DFT results

SnGe2Si7 [R3m], +0.75% biaxial strain in the (0001) plane by PBE -> strain normal to the (0001) plane -0.285 %
O4Sr2Zr [Pbam], -1% biaxial strain in the (010) plane by PBE -> longest distance from Sr to its first shell of neighbours 3.053 Å, strain normal to the (010) plane 1.086 %
ordered ZrGe0.5Si0.5O4 [Cmm2] by PBEsol (remark: without LO-TO splitting) -> top optical phonon 823 cm⁻¹
HfS8Sn3 [R-3m], -1.5% uniaxial strain along [1-100], other dimensions held by HSE06@PBE -> calculated smallest direct gap 1.528 eV